Computed values

Crystal; System; Functional; Remark; Reaction energy for chemisorption from the gas, with reaction at the surface (negative = exothermic) [eV]
AlMe2(OiPr) adsorbed on Si(111), with one Cl on each top Si atom; coverage 0.87 per nm², reacted: split into AlC4H10OCl (with Cl from the surface, unbound) and CH3 (on Si), 1 Al-C bond opened; RPBE-D3//r2SCAN+rVV10; "not checked against measurements; counts from the monomer, though the vapour can be largely dimers; other products may be lower"; -1.39
SiMe3Cl adsorbed on fluorinated anatase TiO2(001), with 4.7 terminal F per nm²; coverage 0.78 per nm², reacted: split into SiC3H9 (on F) and Cl (on Ti), 1 Si-Cl bond opened; ωB97M-V//r2SCAN+rVV10; "not checked against measurements; the real surface's reconstruction is left out; other products may be lower"; -0.97